1. GaBaN (C2/m): HSE06 maximum on-site magnetic moment 0.21 Bohr magnetons, net magnetization 0.00 T, energy gain of the FM state over the most stable alternative spin configuration -76 meV per magnetic atom
2. CoFeV2Zr2 (P21/m): r²SCAN area-weighted mean surface energy from the Wulff construction 2.223 J m⁻², Wulff shape flatness 1.02, degree of elongation of the equilibrium particle shape 1.01, equilibrium morphology sphericity 0.96, E_form (5 nm NP) 0.146 eV/atom
3. CoNb3S6 (P6322), (0001) surface: RPBE DFT-RPBE adsorption energy E_ads of O 1.42 eV, ΔE_CO* (RPBE) -1.49 eV, relative adsorption energy Ead(O) − Ead(CO) at the RPBE level 2.91 eV
4. MnCo3Al2 (P4/mmm), (110) surface: PET-MAD, on structures that it relaxed and DFT didn't (remark: on (110), next to Co and Mn) N2 dissociation barrier from the adsorbed state, with energies and relaxed structures from a machine-learned interatomic potential 0.55 eV, N2 dissociation TS energy from a machine-learning potential on structures it optimized -0.529 eV